Simulation summary

| Compound | Space group | Method | Density [g/cm³] | Mean distance to the nearest neighbour [Å] | Lattice constant a [Å] | Lattice constant b [Å] | Lattice constant c [Å] | Mean distance from the Ga site to its first shell of neighbours [Å] |
|---|---|---|---|---|---|---|---|---|
| orthorhombic LaGa3 | No. 59 | r2SCAN | 6.681 | 2.825 | 4.485 | 6.372 | 6.055 | 2.959 |